| Crystal | Space group | System | Functional | Mean isomer shift against CaSnO3 or SnO2 [mm/s] |
|---|---|---|---|---|
| La2PtSn3 | Cm | 119Sn Mössbauer spectrum | DFT-r2SCAN | 2.01 |
| monoclinic Sn4Ag2Y3 | #12 | tin-119 Mössbauer spectra | DFT-r2SCAN | 1.87 |
| tetragonal Sn4Pd3IrSr2 | #115 | tin-119 Mössbauer spectra | DFT-r2SCAN | 1.79 |
| monoclinic Sn5Ba10Te14S6 | #6 | tin-119 Mössbauer spectra | r²SCAN+rVV10 | 1.64 |